Computed values

At the r2SCAN+SOC level, the point defect Pd_Pt (site 1 of 7) in Pt11Al5 (P2/m, #10) (1 in 22) (remark: doubtful: it includes the strain energy of another functional's geometry) shows a substitution energy of 0.06 eV.
According to r2SCAN, Ge substituting for As (site 3 of 3) in La2Rh3NiAs4 (P-4m2) (6.25% Ge) has a density of states within about 0.4 eV of the Fermi level of 0.607 states/eV per atom.
According to HSE06, the neutral point defect V_Ca in Ba3CaGa3 (P6_3/mmc, #194) (42-atom cell) has a density of states within about 0.4 eV of the Fermi level of 0.509 states/eV per atom.
According to r2SCAN, the neutral point defect Ti_Cu in TiMoCu (P4/nmm, #129) (24-atom cell) has a density of states within about 0.4 eV of the Fermi level of 0.734 states/eV per atom.
At the r2SCAN level, a 2D sheet of CuV2F12 shows a largest spin moment on one atom of 0.795 μB.
According to PBEsol, the neutral point defect V_Ni (8-fold site) in LaPdNi4 (Cmmm, #65) (36-atom cell) has a density of states within about 0.4 eV of the Fermi level of 1.225 states/eV per atom, a spin polarisation near the Fermi level of -23.07 %, a net spin moment of the cell of 5.77 μB and a largest spin moment on one atom of 0.321 μB.
According to MACE-MPA-0+D3(BJ) (machine-learned potential), ordered HfSe0.5Te1.5 (P-3m1, #164) has a bulk modulus of 28 GPa.
At the HSEsol level, TlCdSbCl6 (11-20) (P312, #149) (6.8 Å film) shows an ionization energy of 7.80 eV.
At the PBEsol level, the neutral point defect V_Al (next to 4 P) in Ga3Al3P4As2 (P-4m2, #115) (24-atom cell, from the pure elements) shows a formation energy of 4.82 eV.
At the r2SCAN+SOC level, TiTaMo3 (1 1 0) (Fmm2, #42) (10.4 Å film) (remark: doubtful: the average over energy may be far from the value at the Fermi level itself, and can even change the other way) shows a density of states within about 0.2 eV of the Fermi level of 0.946 states/eV per atom.
According to LDA, Rb2K4SbBi (P-6m2, #187) has a formation energy of -0.48 eV per atom.
According to LDA, the point defect Cu_Sb (site 1 of 2) in trigonal GST147 (25% Cu) has a calculated gap between filled and empty levels of 0.000 eV.